* a-HfO2 (6.7 OH/nm²), reaction Hf(NO3)4 → Hf(NO3)3* + NO3* at a full inhibitor layer of acetic acid (bound by AcOH + OH* → C2H3O2* + H2O; 6.7 per nm²), 1.19 nm² of surface per supercell: optB88-vdW//r2SCAN+rVV10 (remark: not checked against measurements; a surface atom is drawn up, over an unknown barrier; one patch of a glass that a learned potential made) ΔE_rxn (separated reactants → adsorbed products) 0.31 eV
* amorphous SiO2 with 4.1 OH per nm², reaction O-H* + MoO2Cl2 → O-MoO2Cl* + HCl at a full inhibitor layer of benzoic acid (bound by PhCOOH + OH* → C7H5O2* + H2O; 3.4 per nm²), less one molecule per cell,, 1.45 nm² cell: r2SCAN+rVV10 (remark: one patch of a glass that a learned potential made; the slab has a lower form) Bader atomic charge of the O atom taking part in the reaction, at the transition state -1.44 e, Bader atomic charge of the H atom taking part in the reaction, at the transition state 0.46 e, Bader atomic charge of the Mo atom taking part in the reaction, at the transition state 2.60 e, Bader atomic charge of the Cl atom taking part in the reaction, at the transition state -0.42 e
* bare Ru(0001), reaction Ir(MeCp)(chd) → Ir(MeCp)* + chd* (Ir(MeCp)(chd) = (1,3-cyclohexadiene)(methylcyclopentadienyl)iridium), 1.01 nm² cell, gas at 10 Pa: transition-state theory on rev-vdW-DF2//r2SCAN+rVV10 (remark: this method missed its lab check on sticking probabilities; crowded by its periodic images; the adsorbed molecule has a nearly broken bond; the saddle covers only part of the step; with estimated vibrations) log10[k(250 °C)/s⁻¹] for the adsorbed precursor state reacting 0.2
* bare W(110), reaction Hf(NMe2)4 → Hf(NMe2)3* + NMe2* (Hf(NMe2)4 = tetrakis(dimethylamido)hafnium) at a full inhibitor layer of chlorotrimethylsilane (bound by SiMe3Cl → SiC3H9* + Cl*; 2.0 per nm²), 1.48 nm² cell, gas at 10 Pa: transition-state theory on optB88-vdW//r2SCAN+rVV10 (remark: not checked against measurements; a product has no bond to the surface, and might desorb; from a constrained structure, not a true saddle; the inhibitors move aside, over an unknown barrier; the product can fall back, so it assumes a further step that takes 1 s; the top may be a constrained point on the way into the layer; with estimated vibrations) log10 of the net rate per site in s⁻¹ at 150 °C, ignoring competing reactions -6.3